First-principles data

## Ag3CoF6 in #14
r2SCAN+U results
nearest-neighbour Co–F distance: 1.88 angstrom
nearest-neighbour Ag–F distance: 2.36 angstrom

## defect pyrochlore CsW2O6
DFT (r2SCAN) results
nearest-neighbour W–O distance: 1.93 angstrom
nearest-neighbour Cs–O distance: 3.26 angstrom

## FeNb3S6 in #182
DFT (r2SCAN) results
nearest-neighbour Fe–S distance: 2.45 angstrom
nearest-neighbour Nb–S distance: 2.48 angstrom

## CaNi2O3(O2) in #59
r2SCAN+U results
smallest oxygen–oxygen separation d_min: 1.47 angstrom
nearest-neighbour Ni–O distance: 1.81 angstrom
nearest-neighbour Ca–O distance: 2.30 angstrom

## K2InMoF6 in #59
r2SCAN+U+rVV10 results
nearest-neighbour Mo–F distance: 2.02 angstrom
nearest-neighbour In–F distance: 2.36 angstrom
nearest-neighbour K–F distance: 2.63 angstrom

## TbBS3 in Pna21
DFT (r2SCAN) results
nearest-neighbour B–S distance: 1.80 angstrom
nearest-neighbour Tb–S distance: 2.78 angstrom

## FePO4·H2O in C2/c
r2SCAN+U results
nearest-neighbour H–O distance: 1.01 angstrom
nearest-neighbour P–O distance: 1.53 angstrom
nearest-neighbour Fe–O distance: 1.93 angstrom

## Ba2YO3Cl in #129
DFT (r2SCAN) results
nearest-neighbour Y–O distance: 2.15 angstrom
nearest-neighbour Ba–O distance: 2.50 angstrom
nearest-neighbour Y–Cl distance: 3.06 angstrom

## SrV10O15 in #64
r2SCAN+U results
nearest-neighbour V–O distance: 1.94 angstrom
nearest-neighbour Sr–O distance: 2.74 angstrom

## Zr11VO24 in #1
r2SCAN+U results
nearest-neighbour V–O distance: 1.74 angstrom
nearest-neighbour Zr–O distance: 2.02 angstrom

## Ti5As3 in #62
DFT (r2SCAN) results
nearest-neighbour Ti–As distance: 2.48 angstrom

## Cu2HgSnSe2S2 in #42
DFT (r2SCAN) results
nearest-neighbour Cu–S distance: 2.30 angstrom
nearest-neighbour Cu–Se distance: 2.43 angstrom
nearest-neighbour Sn–S distance: 2.47 angstrom
nearest-neighbour Hg–S distance: 2.60 angstrom

## ordered Cs0.25K0.25Na0.5Li3SiO4 in #87
DFT (r2SCAN) results
nearest-neighbour Si–O distance: 1.63 angstrom
nearest-neighbour Li–O distance: 1.90 angstrom
nearest-neighbour Na–O distance: 2.49 angstrom
nearest-neighbour K–O distance: 2.85 angstrom
nearest-neighbour Cs–O distance: 3.08 angstrom

## SrAg2GeSeS3 in #1
DFT (r2SCAN) results
nearest-neighbour Ge–S distance: 2.22 angstrom
nearest-neighbour Ge–Se distance: 2.36 angstrom
nearest-neighbour Ag–S distance: 2.47 angstrom
nearest-neighbour Sr–S distance: 3.16 angstrom

## glaserite-type Cs1.5Na0.5MoO4
DFT (r2SCAN) results
nearest-neighbour Mo–O distance: 1.75 angstrom
nearest-neighbour Na–O distance: 2.53 angstrom
nearest-neighbour Cs–O distance: 2.91 angstrom

## YAgCr2O8 in #82
DFT (r2SCAN) results
nearest-neighbour Cr–O distance: 1.65 angstrom
nearest-neighbour Y–O distance: 2.39 angstrom
nearest-neighbour Ag–O distance: 2.46 angstrom